Simulation summary

When polar orthorhombic (Pca21) Hf0.5Zr0.5O2 with Ca on 6.25% of the cation sites and compensating vacancies on 3.12% of the O sites ((111) film at -2% biaxial strain, one quasi-random Hf15Zr15Ca2O62 cell, uniform polarization reversal with oxygen crossing the cation planes, through Pbcm) is calculated with r²SCAN+rVV10 (remark: not checked against measurements), the polarization reversal barrier is 127.7 meV per formula unit, the energy difference between the reversed and initial states at fixed dopant positions is 2.4 meV per formula unit, the spontaneous polarization Ps (half the switched charge along c) is 63.2 μC/cm² and the spontaneous polarization in the film thickness direction is 37.6 μC/cm².
We ran r²SCAN+rVV10 on polar orthorhombic (Pca21) HfO2 with Er on 6.25% of the cation sites and compensating vacancies on 1.56% of the O sites ((001) film at -2% biaxial strain, one quasi-random Hf30Er2O63 cell, uniform polarization reversal through the tetragonal structure) (remark: not checked against measurements) and found that its polarization reversal barrier is 63.2 meV per formula unit, its energy difference between the reversed and initial states at fixed dopant positions is 18.4 meV per formula unit and its spontaneous polarization Ps (half the switched charge along c) is 54.8 μC/cm².
We ran DFT-LDA on polar Pca2₁ Hf₀.₅Zr₀.₅O₂ containing Be on 3.12% of cation sites together with compensating O-site vacancies on 1.56% of O sites ((001) film, in-plane biaxial strain +2%, a single quasi-random Zr₁₆Hf₁₅BeO₆₃ configuration, best (lowest) unconstrained path found for reversing P in 32 f.u.) (remark: not checked against measurements; the path passes a structure below both polar states) and found that its polarization reversal barrier is 21.7 meV per formula unit.
We ran r²SCAN on (Ga, Gd)-codoped w-AlN with Ga on 16.7% and Gd on 16.7% of cation sites (zero stress, single Al₃₂Ga₈Gd₈N₄₈ SQS, homogeneous polarization switching via the nonpolar h-BN-like phase) (remark: not checked against measurements) and found that its polarization reversal barrier is 298.8 meV per formula unit and its energy difference between the reversed and initial states at fixed dopant positions is 2.3 meV per formula unit.
We ran DFT-LDA on wurtzite-type AlN with yttrium substituted on 33.3% of the cation sites ((0001) film, in-plane biaxial strain -1%, a single quasi-random Al₃₂Y₁₆N₄₈ configuration, best (lowest) unconstrained path found for reversing P in 48 f.u.) (remark: not checked against measurements) and found that its polarization reversal barrier is 30.5 meV per formula unit.
When (Ga, La)-codoped w-AlN with Ga on 12.5% and La on 12.5% of cation sites (zero stress, single Al₃₆Ga₆La₆N₄₈ SQS, homogeneous polarization switching via the nonpolar h-BN-like phase) is calculated with r²SCAN (remark: not checked against measurements), the polarization reversal barrier is 314.5 meV per formula unit, the energy difference between the reversed and initial states at fixed dopant positions is 2.3 meV per formula unit and the spontaneous polarization Ps (half the switched charge along c) is 125.0 μC/cm².
We ran DFT-LDA on (Zn, Zr)-codoped w-AlN with Zn on 8.33% and Zr on 8.33% of cation sites (biaxially strained (+1%) (0001) film, single Al₄₀Zn₄Zr₄N₄₈ SQS, coherent polarization reversal through the layered hexagonal phase) (remark: not checked against measurements) and found that its polarization reversal barrier is 261.8 meV per formula unit, its energy difference between the reversed and initial states at fixed dopant positions is -1.1 meV per formula unit and its spontaneous polarization Ps (half the switched charge along c) is 120.3 μC/cm².
When wurtzite AlN with Zn on 8.33% of the cation sites and Ti on 8.33% of the cation sites ((0001) film at -3% biaxial strain, one quasi-random Al40Zn4Ti4N48 cell, uniform polarization reversal through the layered hexagonal structure) is calculated with HSE06 on r²SCAN+rVV10 geometries (remark: not checked against measurements), the polarization reversal barrier is 592.9 meV per formula unit.
When polar orthorhombic (space group No. 29) Hf₀.₅Zr₀.₅O₂ co-substituted with Al (6.25% of cation sites) and Gd (6.25% of cation sites) plus compensating O-site vacancies (3.12% of O sites) (zero pressure, single Hf₁₄Zr₁₄Al₂Gd₂O₆₂ SQS realization, lowest switching path found with all atoms free to move independently, 32 f.u.) is calculated with GGA-PBEsol (remark: not checked against measurements), the polarization reversal barrier is 45.2 meV per formula unit.
We ran GGA-PBEsol on (Li, P)-codoped w-AlN with Li on 8.33% and P on 8.33% of cation sites (zero pressure, single Al₄₀Li₄P₄N₄₈ SQS realization, lowest switching path found with all atoms free to move independently, 48 f.u.) (remark: not checked against measurements) and found that its polarization reversal barrier is 61.6 meV per formula unit.
When polar Pca2₁ ZrO₂ containing Be on 3.12% of cation sites together with compensating O-site vacancies on 1.56% of O sites ((001)-oriented film at -2% epitaxial strain, biaxial, one Zr₃₁BeO₆₃ special quasirandom structure, uniform switching in which polar layers become spacers and vice versa) is calculated with GGA-PBEsol (remark: not checked against measurements), the polarization reversal barrier is 20.9 meV per formula unit, the energy difference between the reversed and initial states at fixed dopant positions is -12.3 meV per formula unit and the spontaneous polarization Ps (half the switched charge along c) is 52.1 μC/cm².
When polar Pca2₁ ZrO₂ containing La on 6.25% of cation sites together with compensating O-site vacancies on 1.56% of O sites (Zr₃₀La₂O₆₃ SQS (one configuration), (111) film strained biaxially by +2%, collective polarization reversal, anions crossing the cation planes, Pbcm-mediated) is calculated with r²SCAN (remark: not checked against measurements), the polarization reversal barrier is 145.6 meV per formula unit, the energy difference between the reversed and initial states at fixed dopant positions is 0.3 meV per formula unit and the spontaneous polarization Ps (half the switched charge along c) is 71.8 μC/cm².
We ran GGA-PBEsol on wurtzite-type ZnS with cadmium substituted on 4.17% of the cation sites (zero pressure, single Zn₄₆Cd₂S₄₈ SQS realization, lowest switching path found with all atoms free to move independently, 48 f.u.) (remark: not checked against measurements) and found that its polarization reversal barrier is 78.5 meV per formula unit.
When polar Pca2₁ Hf₀.₅Zr₀.₅O₂ containing Lu on 6.25% of cation sites together with compensating O-site vacancies on 1.56% of O sites (Hf₁₅Zr₁₅Lu₂O₆₃ SQS (one configuration), (111) film strained biaxially by -2%, collective polarization reversal, anions crossing the cation planes, Pbcm-mediated) is calculated with r²SCAN+rVV10 (remark: not checked against measurements), the polarization reversal barrier is 138.2 meV per formula unit, the energy difference between the reversed and initial states at fixed dopant positions is 9.3 meV per formula unit, the spontaneous polarization Ps (half the switched charge along c) is 65.5 μC/cm² and the spontaneous polarization in the film thickness direction is 39.0 μC/cm².
When polar Pca2₁ ZrO₂ containing Ba on 6.25% of cation sites together with compensating O-site vacancies on 3.12% of O sites ((001) film, in-plane biaxial strain +2%, a single quasi-random Zr₃₀Ba₂O₆₂ configuration, best (lowest) unconstrained path found for reversing P in 32 f.u.) is calculated with HSE06 on r²SCAN+rVV10 geometries (remark: not checked against measurements), the polarization reversal barrier is 50.8 meV per formula unit.
When polar Pca2₁ HfO₂ containing Ba on 6.25% of cation sites together with compensating O-site vacancies on 3.12% of O sites (Hf₃₀Ba₂O₆₂ SQS (one configuration), (111) film strained biaxially by -2%, collective polarization reversal, anions crossing the cation planes, Pbcm-mediated) is calculated with r²SCAN+rVV10 (remark: not checked against measurements), the polarization reversal barrier is 120.4 meV per formula unit, the energy difference between the reversed and initial states at fixed dopant positions is -5.1 meV per formula unit, the spontaneous polarization Ps (half the switched charge along c) is 58.5 μC/cm² and the spontaneous polarization in the film thickness direction is 34.8 μC/cm².
We ran r²SCAN+rVV10 on La,Nb-codoped polar orthorhombic HfO₂ (Pca2₁) with 6.25% La and 6.25% Nb on the cation sites ((001) film with εxx = εyy = 0% in the film plane, one Hf₂₈La₂Nb₂O₆₄ SQS supercell, all polar units switched together via the tetragonal phase) (remark: not checked against measurements) and found that its polarization reversal barrier is 56.0 meV per formula unit, its energy difference between the reversed and initial states at fixed dopant positions is -5.8 meV per formula unit and its spontaneous polarization Ps (half the switched charge along c) is 51.8 μC/cm².
When polar Pca2₁ ZrO₂ containing Ho on 6.25% of cation sites together with compensating O-site vacancies on 1.56% of O sites (fully relaxed at zero stress, one Zr₃₀Ho₂O₆₃ special quasirandom structure, uniform switching path that exchanges the polar and spacer layers) is calculated with r²SCAN (remark: not checked against measurements), the polarization reversal barrier is 32.5 meV per formula unit, the energy difference between the reversed and initial states at fixed dopant positions is 15.2 meV per formula unit and the spontaneous polarization Ps (half the switched charge along c) is 45.7 μC/cm².
When ferroelectric Pca21-phase ZrO₂ with uncompensated V_O (1.56% of O sites) ((111) film at -2% biaxial strain (Zr₃₂O₆₃ cell), uniform switching through the Pbcm phase, oxygen moving across the cation layers) is calculated with r²SCAN+rVV10 (remark: not checked against measurements), the polarization reversal barrier is 103.0 meV per formula unit, the energy difference between the reversed and initial states at fixed dopant positions is 0.2 meV per formula unit, the spontaneous polarization Ps (half the switched charge along c) is 62.7 μC/cm² and the spontaneous polarization in the film thickness direction is 37.4 μC/cm².
When (Mg, Si)-codoped w-GaN with Mg on 16.7% and Si on 16.7% of cation sites (biaxially strained (+2%) (0001) film, single Ga₃₂Mg₈Si₈N₄₈ SQS, coherent polarization reversal through the layered hexagonal phase) is calculated with r²SCAN+rVV10 (remark: not checked against measurements), the polarization reversal barrier is 431.5 meV per formula unit, the energy difference between the reversed and initial states at fixed dopant positions is 3.4 meV per formula unit and the spontaneous polarization Ps (half the switched charge along c) is 126.7 μC/cm².
When polar Pca2₁ Hf₀.₅Zr₀.₅O₂ containing Ba on 3.12% of cation sites together with compensating O-site vacancies on 1.56% of O sites ((111)-oriented film at +3% epitaxial strain, biaxial, one Zr₁₆Hf₁₅BaO₆₃ special quasirandom structure, uniform switching in which polar layers become spacers and vice versa) is calculated with r²SCAN+rVV10 (remark: not checked against measurements), the polarization reversal barrier is 53.2 meV per formula unit, the energy difference between the reversed and initial states at fixed dopant positions is 11.6 meV per formula unit, the spontaneous polarization Ps (half the switched charge along c) is 40.7 μC/cm² and the spontaneous polarization in the film thickness direction is 22.9 μC/cm².
We ran r²SCAN on polar Pca2₁ HfO₂ containing Al on 12.5% of cation sites together with compensating O-site vacancies on 3.12% of O sites ((111)-oriented film at -2% epitaxial strain, biaxial, one Hf₂₈Al₄O₆₂ special quasirandom structure, uniform switching in which polar layers become spacers and vice versa) (remark: not checked against measurements; a more distorted form of the stress-free polar phase is lower; probably an upper bound) and found that its polarization reversal barrier is 12.5 meV per formula unit.
When wurtzite Al₀.₆₇Sc₀.₃₃N in which Si replaces 8.33% of the cations and C replaces 8.33% of the anions (zero stress, single Al₂₈Sc₁₆Si₄C₄N₄₄ SQS, homogeneous polarization switching via the nonpolar h-BN-like phase) is calculated with DFT-LDA (remark: not checked against measurements), the polarization reversal barrier is 104.5 meV per formula unit, the energy difference between the reversed and initial states at fixed dopant positions is 44.3 meV per formula unit and the spontaneous polarization Ps (half the switched charge along c) is 107.9 μC/cm².
When Pca21 ZrO₂ with N replacing 1.56% of the anions and F replacing 1.56% of the anions (no applied stress, Zr₃₂O₆₂NF supercell, polarity inversion in 32 f.u. via the lowest-energy unconstrained route found) is calculated with r²SCAN+rVV10 (remark: not checked against measurements; its saddle is one of uniform reversal), the polarization reversal barrier is 41.4 meV per formula unit.
When (Be, Sn)-codoped w-GaN with Be on 12.5% and Sn on 12.5% of cation sites (zero stress, single Ga₃₆Be₆Sn₆N₄₈ SQS, homogeneous polarization switching via the nonpolar h-BN-like phase) is calculated with r²SCAN (remark: not checked against measurements), the polarization reversal barrier is 413.1 meV per formula unit, the energy difference between the reversed and initial states at fixed dopant positions is 0.1 meV per formula unit and the spontaneous polarization Ps (half the switched charge along c) is 132.7 μC/cm².
We ran HSE06 on r²SCAN+rVV10 geometries on polar Pca2₁ Hf₀.₅Zr₀.₅O₂ containing Y on 12.5% of cation sites together with compensating O-site vacancies on 3.12% of O sites ((111) film, in-plane biaxial strain 0%, a single quasi-random Hf₁₄Zr₁₄Y₄O₆₂ configuration, best (lowest) unconstrained path found for reversing P in 32 f.u.) (remark: not checked against measurements) and found that its polarization reversal barrier is 71.5 meV per formula unit.